DFT results

PtY2 in Pnma, zinc incorporated on the platinum sublattice, 1 of 8 replaced by r2SCAN => near-Fermi-level density of states (DOS, window half-width ≈ 0.4 eV) 0.885 states/eV per atom